[r2SCAN] NaCaLaH6 (P3): calculated density = 3.031 g/cm³, average nearest-neighbor distance = 2.331 Å, a = 5.929 Å, length of lattice vector c = 3.744 Å, mean distance d_avg of the 12 nearest atoms from the H site = 2.651 Å
[r2SCAN] Ca2La4CoNi3 (Cm): calculated density = 5.449 g/cm³, average nearest-neighbor distance = 2.859 Å, a = 8.124 Å, unit cell dimension b = 7.750 Å, length of lattice vector c = 8.670 Å, conventional unit-cell parameter β = 103.5 degrees
[r²SCAN+rVV10] MnPbSeTe (Pmn21) (remark: not the ground state): calculated density = 6.527 g/cm³, average nearest-neighbor distance = 2.700 Å, a = 4.457 Å, unit cell dimension b = 11.21 Å, length of lattice vector c = 4.774 Å, mean distance d_avg of the 3 nearest atoms from the Mn site = 2.550 Å
[r2SCAN] W3Ir (Pm-3n): calculated density = 19.78 g/cm³, average nearest-neighbor distance = 2.573 Å, a = 4.998 Å, mean distance d_avg of the 14 nearest atoms from the W site = 2.904 Å
[HSE06] Ca2AuBi (Fm-3m), (001) in-plane biaxial strain of -0.75%: calculated density = 7.416 g/cm³, average nearest-neighbor distance = 3.282 Å, shortest Au–neighbor distance in the first coordination shell = 3.282 Å, d_max from Au to its first coordination shell = 3.282 Å, strain perpendicular to the (001) plane = 0.294 %
[r2SCAN] Zr6CN5 (P-31m): calculated density = 7.123 g/cm³, average nearest-neighbor distance = 2.298 Å, a = 5.545 Å, length of lattice vector c = 5.510 Å, mean distance d_avg of the 6 nearest atoms from the Zr site = 2.305 Å
[r2SCAN] CoB (Cmcm): calculated density = 7.595 g/cm³, average nearest-neighbor distance = 1.942 Å, a = 2.841 Å, unit cell dimension b = 7.122 Å, length of lattice vector c = 3.014 Å, mean distance d_avg of the 7 nearest atoms from the Co site = 2.098 Å; vs lab value: CoB (Pnma): density 7.25 g/cm³ (single crystal, 291 K, specific gravity)
[r2SCAN] La4Pd2Zn3Ag3 (Fmm2): calculated density = 7.589 g/cm³, average nearest-neighbor distance = 2.785 Å, a = 7.688 Å, unit cell dimension b = 9.254 Å, length of lattice vector c = 15.85 Å, mean distance d_avg of the 3 nearest atoms from the Pd site = 2.639 Å